Simulation summary

formula, space group, system, method, result
wurtzite silicon carbide, -, under biaxial strain of +0.5% in the (10-10) plane, r²SCAN+rVV10, strain energy per atom 0.849 meV atom⁻¹; avg. in-plane stress (+ = tension) 2.878 GPa
zinc-blende cadmium sulphide, "F-43m, #216", "+2.25% equibiaxial strain in (110), other strain components zero", GGA-PBEsol, strain energy per atom 9.593 meV atom⁻¹; avg. in-plane stress (+ = tension) 2.811 GPa
zinc-blende AlAs, F-43m, +1% biaxial strain in the (111) plane, GFN1-xTB (tight binding), strain energy per atom 1.630 meV atom⁻¹; avg. in-plane stress (+ = tension) 1.215 GPa
wurtzite AlN, P63mc, +2.4% uniaxial strain along [1-100], r2SCAN meta-GGA, strain energy per atom 6.341 meV atom⁻¹; σ_uniaxial (tensile > 0) 8.373 GPa
MgZnO2, "P-6m2, #187", uniaxial strain ∥ [1-100]: +2%, rigid-ion Morse (force field), strain energy per atom 0.855 meV atom⁻¹; σ_uniaxial (tensile > 0) 1.319 GPa
B1 calcium selenide, -, under biaxial strain of +1% in the (001) plane, GGA-PBEsol, strain energy per atom 1.896 meV atom⁻¹; avg. in-plane stress (+ = tension) 1.232 GPa
GaBNP, "P3m1, #156", under biaxial strain of +1.5% in the (0001) plane, CHGNet 0.3.0 (machine-learned potential), strain energy per atom 3.539 meV atom⁻¹; avg. in-plane stress (+ = tension) 2.998 GPa
fcc copper, -, under biaxial strain of -0.8% in the (001) plane, GFN1-xTB (tight binding), strain energy per atom 0.195 meV atom⁻¹; avg. in-plane stress (+ = tension) -0.347 GPa